DFT results

r2SCAN+rVV10 run on Ru(0001)-(2×2)-O (hcp hollow, 1/4 ML), band of the Mo-O stretch of O bonded to Mo and Ru (one mode per cell) at the reacting site after the step MoO2Cl2 → MoO2Cl* + Cl*, in-plane cell area of 1.0 nm² (remark: such values missed their lab check in r2SCAN+rVV10; the product may have lower forms) finished: vibrational frequency in the harmonic approximation = 802 1/cm
PBEsol at r2SCAN's lattice run on GaN, Sc–Li defect pair (Sc_Ga–Li_Ga), charge -2, Cs symmetry, local vibrational mode: the 3rd highest of 9, mostly of atoms other than the defect's Li (remark: may lie within the host's longitudinal optical band) finished: vibrational frequency in the harmonic approximation = 732 1/cm
HSE06 at r2SCAN's lattice run on GaAs, Te–B defect pair (Te_As–B_Ga), charge +1, C3v symmetry, local vibrational mode: the 2nd highest of 2 finished: harmonic vibrational frequency (64-site supercell, single k-point) = 447 1/cm
HSE06 at r2SCAN's lattice run on romarchite (SnO), N substitutional on O (N_O), charge -1, S4 but nearly D2d symmetry, local vibrational mode: the only one, 2-fold degenerate (remark: its lab check passed, but had no case like this) finished: vibrational frequency in the harmonic approximation = 571 1/cm